Calculated properties

According to r2SCAN+rVV10, the (001) surface plane of monoclinic silver cadmium indium selenide (AgCd2InSe4) (space group Cm, #8) has a surface energy of 0.45 J m⁻².